Computed values

Formula & Symmetry & Functional & Remark & Result \\
\hline
SrPt2CuGa & I-4m2 & SevenNet-0 (machine-learned potential) & - & shear modulus (VRH average) 11.22 GPa; aggregate Young's modulus Y (VRH) 32.38 GPa; c11 112.1 GPa; c12 69.46 GPa; c13 99.35 GPa; c33 143.5 GPa \\
tetragonal Ca2Ru4B2Sn3Si & I4mm & PET-OMat-S (machine-learned potential) & - & shear modulus (VRH average) 60.70 GPa; aggregate Young's modulus Y (VRH) 154.0 GPa; maximum zone-centre vibrational frequency of the computational cell 653.9 cm-1; enthalpy of mixing ΔH_mix from the P4/mmm end members CaRu2BSi2 and CaRu2BSn2 6.639 meV atom⁻¹; Poisson's ratio (Voigt–Reuss–Hill average) 0.269; vL (polycrystal) 5.274 km s⁻¹ \\
orthorhombic Al4SrBaO8 & Imm2 & MACE-MPA-0 (machine-learned potential) & - & shear modulus (VRH average) 48.02 GPa; aggregate Young's modulus Y (VRH) 119.8 GPa; Poisson's ratio (Voigt–Reuss–Hill average) 0.247 \\
rhombohedral Pt4Ca4Si3Ge & R3 & SevenNet-l3i5 (machine-learned potential) & - & shear modulus (VRH average) 7.03 GPa; aggregate Young's modulus Y (VRH) 20.47 GPa; maximum zone-centre vibrational frequency of the computational cell 416.6 cm-1; enthalpy of mixing ΔH_mix from the P213 end members CaPtSi and CaPtGe -3.221 meV atom⁻¹; Poisson's ratio (Voigt–Reuss–Hill average) 0.456; vL (polycrystal) 3.561 km s⁻¹ \\
Pt3Cu7 & C2/m & MEAM (force field) & - & shear modulus (VRH average) 46.37 GPa; aggregate Young's modulus Y (VRH) 127.2 GPa; Poisson's ratio (Voigt–Reuss–Hill average) 0.371; vL (polycrystal) 4.131 km s⁻¹; vt (polycrystal) 1.869 km s⁻¹; Debye temperature ΘD from the average sound velocity 267.6 K \\
tetragonal Ir5Cr4V & P4/mmm & MACE-MPA-0 (machine-learned potential) & - & shear modulus (VRH average) 159.5 GPa; aggregate Young's modulus Y (VRH) 397.5 GPa; c11 488.0 GPa; c12 88.45 GPa; c13 184.4 GPa; c33 464.9 GPa \\
Al2Ga4N2P3As & P1 & PET-OMat-S+D3(BJ) (machine-learned potential) & - & shear modulus (VRH average) 54.60 GPa; aggregate Young's modulus Y (VRH) 138.1 GPa; maximum zone-centre vibrational frequency of the computational cell 549.1 cm-1; enthalpy of mixing ΔH_mix from the Cm end members Ga6N2P3As and Al6N2P3As 23.88 meV atom⁻¹; Poisson's ratio (Voigt–Reuss–Hill average) 0.264; empirical-model Hv 8.244 GPa \\
BaSrZnP2 & Cmc21 & PET-MAD-S 1.6 (machine-learned potential) & - & shear modulus (VRH average) 28.74 GPa; aggregate Young's modulus Y (VRH) 71.71 GPa; Poisson's ratio (Voigt–Reuss–Hill average) 0.247; vL (polycrystal) 4.424 km s⁻¹; vt (polycrystal) 2.563 km s⁻¹; Debye temperature ΘD from the average sound velocity 283.2 K \\
monoclinic Hf2LaKO6 & C2/m & r²SCAN & - & shear modulus (VRH average) 36.52 GPa; aggregate Young's modulus Y (VRH) 96.71 GPa; Poisson's ratio (Voigt–Reuss–Hill average) 0.324; vL (polycrystal) 5.006 km s⁻¹; vt (polycrystal) 2.553 km s⁻¹; Debye temperature ΘD from the average sound velocity 320.9 K \\
cubic Mn4Be3Si3O12Se & P-43n & r²SCAN & not the ground state & shear modulus (VRH average) 46.09 GPa; aggregate Young's modulus Y (VRH) 123.0 GPa; c11 173.0 GPa; c12 100.0 GPa; c44 53.88 GPa; maximum atom-resolved spin moment 4.273 μB \\
Cs4Mg2SnSi & Amm2 & BEEF-vdW & - & shear modulus (VRH average) 4.29 GPa; aggregate Young's modulus Y (VRH) 11.24 GPa; maximum zone-centre vibrational frequency of the computational cell 332.0 cm-1; enthalpy of mixing ΔH_mix from the Cmcm end members Cs2MgSi and Cs2MgSn 0.451 meV atom⁻¹; Poisson's ratio (Voigt–Reuss–Hill average) 0.310; vL (polycrystal) 2.215 km s⁻¹ \\
tetragonal HfY4CN4 & I4/m & PET-OMat-S (machine-learned potential) & - & shear modulus (VRH average) 124.1 GPa; aggregate Young's modulus Y (VRH) 296.9 GPa; c11 320.9 GPa; c12 79.73 GPa; c13 81.24 GPa; c33 338.8 GPa \\
monoclinic Ni5O8 & C2/m & PBEsol & not the ground state; doubtful & shear modulus (VRH average) 68.89 GPa; aggregate Young's modulus Y (VRH) 181.4 GPa; Poisson's ratio (Voigt–Reuss–Hill average) 0.317; vL (polycrystal) 6.632 km s⁻¹; vt (polycrystal) 3.435 km s⁻¹; Debye temperature ΘD from the average sound velocity 545.9 K \\
monoclinic Pb3Cs4GeSb4 & Cm & PET-MAD-S 1.6+D3(BJ) (machine-learned potential) & - & shear modulus (VRH average) 12.70 GPa; aggregate Young's modulus Y (VRH) 31.77 GPa; maximum zone-centre vibrational frequency of the computational cell 171.4 cm-1; enthalpy of mixing ΔH_mix from the P63mc end members CsGeSb and CsPbSb 13.75 meV atom⁻¹; Poisson's ratio (Voigt–Reuss–Hill average) 0.251; vL (polycrystal) 2.569 km s⁻¹ \\
tetragonal Zn4SSeTe2 & I-42m & PET-MAD-S 1.6 (machine-learned potential) & - & shear modulus (VRH average) 27.18 GPa; aggregate Young's modulus Y (VRH) 70.01 GPa; c11 78.52 GPa; c12 43.25 GPa; c13 43.58 GPa; c33 77.83 GPa \\
MgZn2Hg2Se2Te3 & P1 & PET-MAD-S 1.6+D3(BJ) (machine-learned potential) & - & shear modulus (VRH average) 17.33 GPa; aggregate Young's modulus Y (VRH) 46.26 GPa; maximum zone-centre vibrational frequency of the computational cell 285.6 cm-1; Poisson's ratio (Voigt–Reuss–Hill average) 0.335; vL (polycrystal) 3.347 km s⁻¹; vt (polycrystal) 1.667 km s⁻¹ \\
tetragonal Co3Fe5V8Ta8 & P422 & MACE-MPA-0 (machine-learned potential) & - & shear modulus (VRH average) 55.44 GPa; aggregate Young's modulus Y (VRH) 150.3 GPa; maximum zone-centre vibrational frequency of the computational cell 254.0 cm-1; enthalpy of mixing ΔH_mix from the P4/nbm end members TaVCo and TaVFe 9.224 meV atom⁻¹; Poisson's ratio (Voigt–Reuss–Hill average) 0.355; vL (polycrystal) 4.674 km s⁻¹ \\
orthorhombic GaIn4P4Sb & Imm2 & PBEsol & - & shear modulus (VRH average) 29.69 GPa; aggregate Young's modulus Y (VRH) 76.92 GPa; Poisson's ratio (Voigt–Reuss–Hill average) 0.295; empirical-model Hv 4.484 GPa; vL (polycrystal) 4.537 km s⁻¹; vt (polycrystal) 2.445 km s⁻¹ \\
orthorhombic Pt3WRe2Hf6 & Cmmm & PET-OMat-S (machine-learned potential) & - & shear modulus (VRH average) 75.24 GPa; aggregate Young's modulus Y (VRH) 198.6 GPa; maximum zone-centre vibrational frequency of the computational cell 186.6 cm-1; enthalpy of mixing ΔH_mix from the P4/mmm end members Hf2RePt and Hf2WPt 2.418 meV atom⁻¹; Poisson's ratio (Voigt–Reuss–Hill average) 0.320; vL (polycrystal) 4.087 km s⁻¹ \\
CaZnCl4 & I41/a & SevenNet-0 (machine-learned potential) & - & shear modulus (VRH average) 11.91 GPa; aggregate Young's modulus Y (VRH) 32.00 GPa; c11 63.79 GPa; c12 27.68 GPa; c13 23.20 GPa; c33 40.32 GPa \\
Y3Cu4Ga4 & Immm & PET-MAD-S 1.6 (machine-learned potential) & - & shear modulus (VRH average) 47.49 GPa; aggregate Young's modulus Y (VRH) 119.8 GPa; maximum zone-centre vibrational frequency of the computational cell 232.4 cm-1; Poisson's ratio (Voigt–Reuss–Hill average) 0.262; vL (polycrystal) 4.658 km s⁻¹; vt (polycrystal) 2.646 km s⁻¹ \\
tetragonal MgCs2Br2Cl2 & I4/mmm & revPBE0 & - & shear modulus (VRH average) 7.09 GPa; aggregate Young's modulus Y (VRH) 17.90 GPa; c11 26.58 GPa; c12 11.32 GPa; c13 5.81 GPa; c33 17.74 GPa \\
rhombohedral Ni2TiHf & R-3m & PET-OMat-S (machine-learned potential) & - & shear modulus (VRH average) 49.64 GPa; aggregate Young's modulus Y (VRH) 132.8 GPa; c11 229.7 GPa; c12 109.0 GPa; c13 104.7 GPa; c33 155.0 GPa \\
hexagonal SnAg6Sb & P-6m2 & MACE-MPA-0 (machine-learned potential) & - & shear modulus (VRH average) 17.87 GPa; aggregate Young's modulus Y (VRH) 49.22 GPa; maximum zone-centre vibrational frequency of the computational cell 129.2 cm-1; enthalpy of mixing ΔH_mix from the P63/mmc end members Ag3Sn and Ag3Sb -0.120 meV atom⁻¹; Poisson's ratio (Voigt–Reuss–Hill average) 0.377; vL (polycrystal) 3.121 km s⁻¹ \\